DFT results

compound & space group & system & method & remark & result \\
\hline
HfCoIn5 & P4/mmm & neutral vacancy on the indium sublattice (12-fold site), 28-atom supercell & HISS & - & density of states N(E) averaged over approximately E_F ± 0.4 eV 0.307 states/eV per atom \\
Zr2PS2 & R-3m & selenium incorporated on the sulfur sublattice, substitution level 1/14 & rVV10 & - & density of states N(E) averaged over approximately E_F ± 0.4 eV 0.354 states/eV per atom \\
Y3PdIn2Al3 & P31m & neutral palladium on the yttrium site, 27-atom supercell & AM05 & - & density of states N(E) averaged over approximately E_F ± 0.4 eV 0.448 states/eV per atom \\
Mo2W6Cr & Immm & - & HISS & - & density of states N(E) averaged over approximately E_F ± 0.4 eV 0.327 states/eV per atom \\
Ta3Mo & P-1 & - & MS-PBEl & - & density of states N(E) averaged over approximately E_F ± 0.4 eV 1.028 states/eV per atom \\
Mo2C & P-31m & Mg substituting for Mo, 1 in 18 & r2SCAN meta-GGA & - & density of states N(E) averaged over approximately E_F ± 0.4 eV 0.550 states/eV per atom \\
Nb3Mo2 & I4/mmm & neutral vacancy on the molybdenum sublattice, 25-atom supercell & DFT-LDA & - & density of states N(E) averaged over approximately E_F ± 0.4 eV 0.878 states/eV per atom \\
Sc2RhGeSi & C2/m & neutral Sc vacancy (6-fold site), 30-atom cell & HSEsol & - & density of states N(E) averaged over approximately E_F ± 0.4 eV 0.371 states/eV per atom \\
TiMo3Se3Te5 & P1 & - & rVV10 & doubtful: it relaxed to a cell whose proportions differ from the given one's by over 8% & density of states N(E) averaged over approximately E_F ± 0.4 eV 0.494 states/eV per atom \\
BaPtAl2 & R3m & neutral vacancy on the aluminum sublattice (site 1 of 2), 32-atom supercell & HSE06 hybrid DFT & - & density of states N(E) averaged over approximately E_F ± 0.4 eV 0.547 states/eV per atom \\
MgLa2Pd3As4 & P-4m2 & - & HSE06 hybrid DFT & - & density of states N(E) averaged over approximately E_F ± 0.4 eV 0.269 states/eV per atom \\
CaZn2GaAl & I-4m2 & - & optB88-vdW & - & density of states N(E) averaged over approximately E_F ± 0.4 eV 0.345 states/eV per atom \\
LaPdGaN & P4/nmm & neutral vacancy on the nitrogen sublattice, 32-atom supercell & SCAN+rVV10 & - & density of states N(E) averaged over approximately E_F ± 0.4 eV 0.366 states/eV per atom \\
Ti4CuAl & P4/mmm & neutral aluminum on the copper site, 24-atom supercell & r2SCAN+rVV10 & - & density of states N(E) averaged over approximately E_F ± 0.4 eV 0.836 states/eV per atom \\
Sn8Ge7Si & P3m1 & neutral Si-on-Ge antisite (site 6 of 7), 48-atom cell & HSE06 hybrid DFT & doubtful & density of states N(E) averaged over approximately E_F ± 0.4 eV 0.083 states/eV per atom \\
MnFeIrAl & R3m & platinum incorporated on the iron sublattice, substitution level 1/8 & DFT (PBEsol) & doubtful & density of states N(E) averaged over approximately E_F ± 0.4 eV 0.685 states/eV per atom; spin polarisation of the electronic states near the Fermi level 3.63 %; net spin magnetization integrated over the cell 0.197 μ_B; maximum local spin moment 2.954 μ_B \\